Computed values

r²SCAN shifted to the HSE06 gap run on rutile germanium dioxide (P4_2/mnm) finished: refractive index at 589 nm (E ⊥ c) = 1.91, refractive index n in the crystallographic c direction at λ = 589 nm = 1.99 [experiment: refractive index 1.99 (tetragonal, in the basal plane), refractive index 2.05 (tetragonal, argutite, at 589 nm, along c)]
r²SCAN+rVV10 shifted to the HSE06 gap run on C16H28N2NiO10S4 (P-1) finished: refractive index n for 589 nm light polarised at 28° to the c axis = 1.66, refractive index at 589 nm in a direction 50° from the b axis = 1.79, index of refraction at 589 nm along a principal axis tilted 28° from a = 2.36
r²SCAN shifted to the HSE06 gap+SOC run on BiAg3Y2S6 (C2/m) finished: index of refraction at 589 nm along a principal axis tilted 8° from a = 3.57, refractive index at 589 nm for light polarized nearly perpendicular to the ab plane = 4.02, index of refraction along b at a wavelength of 589 nm = 4.18
r²SCAN shifted to the HSE06 gap run on AgCu4F7 (Imm2) finished: refractive index at 589 nm for light polarized along a = 2.27, index of refraction along b at a wavelength of 589 nm = 1.38, refractive index n in the crystallographic c direction at λ = 589 nm = 1.85
r²SCAN shifted to the HSE06 gap run on AsPO5 (C2/c) finished: index of refraction at 589 nm along a principal axis tilted 4° from a = 1.78, index of refraction along b at a wavelength of 589 nm = 1.80, refractive index at 589 nm for light polarized nearly perpendicular to the ab plane = 1.82
r²SCAN+U shifted to the HSE06 gap run on ErMn2O5 (Pbam) finished: refractive index at 589 nm for light polarized along a = 2.25, index of refraction along b at a wavelength of 589 nm = 2.38, refractive index n in the crystallographic c direction at λ = 589 nm = 2.43
r²SCAN shifted to the HSE06 gap run on CoCaN (P4_2/mmc) finished: refractive index at 589 nm (E ⊥ c) = 3.23, refractive index n in the crystallographic c direction at λ = 589 nm = 1.99
r²SCAN+rVV10 shifted to the HSE06 gap run on InTlICl (R3m) finished: refractive index at 589 nm (E ⊥ c) = 2.56, refractive index n in the crystallographic c direction at λ = 589 nm = 2.98
r²SCAN shifted to the HSE06 gap run on MoErO4Cl (C2/m) finished: index of refraction along b at a wavelength of 589 nm = 1.92, refractive index n for 589 nm light polarised at 3° to the c axis = 2.05, refractive index at 589 nm nearly parallel to a* = 2.06
r²SCAN shifted to the HSE06 gap+SOC run on Sn2PoS6 (P-31m) finished: refractive index at 589 nm (E ⊥ c) = 4.35, refractive index n in the crystallographic c direction at λ = 589 nm = 3.65
r²SCAN+rVV10 shifted to the HSE06 gap run on C4H8Br4STe (P-1) finished: index of refraction at 589 nm along a principal axis tilted 31° from a = 2.36, refractive index n for 589 nm light polarised at 25° to the c axis = 2.44, refractive index at 589 nm in a direction 40° from the b axis = 2.52
r²SCAN shifted to the HSE06 gap run on ZnTe6O13 (R-3) finished: refractive index at 589 nm (E ⊥ c) = 2.30, refractive index n in the crystallographic c direction at λ = 589 nm = 2.20
r²SCAN+U shifted to the HSE06 gap run on USnCl6 (P-31c) finished: refractive index at 589 nm (E ⊥ c) = 2.00, refractive index n in the crystallographic c direction at λ = 589 nm = 2.02
r²SCAN+rVV10 shifted to the HSE06 gap run on C7H8N2O4S (P-1) finished: index of refraction at 589 nm along a principal axis tilted 30° from a = 1.55, refractive index at 589 nm in a direction 55° from the b axis = 1.98, refractive index at 589 nm in a direction 38° from the b axis = 2.03
r²SCAN shifted to the HSE06 gap run on TlHIF7 (P-1) finished: refractive index n for 589 nm light polarised at 53° to the c axis = 1.64, index of refraction at 589 nm along a principal axis tilted 31° from a = 1.70, refractive index at 589 nm in a direction 18° from the b axis = 1.73
r²SCAN+rVV10 shifted to the HSE06 gap run on Ga2Te2Se (Cc) finished: refractive index n for 589 nm light polarised at 30° to the c axis = 3.27, index of refraction along b at a wavelength of 589 nm = 3.37, index of refraction at 589 nm along a principal axis tilted 59° from a = 3.71